vdW-DF-cx run on CaSnS2 [R-3m] finished: volumetric mass density = 3.91 g/cm^3
r2SCAN+rVV10 run on HfSnSeS2 [#62] finished: volumetric mass density = 5.95 g/cm^3, energy above the convex hull of competing phases = 19 meV per atom, E_coh = 5.06 eV/atom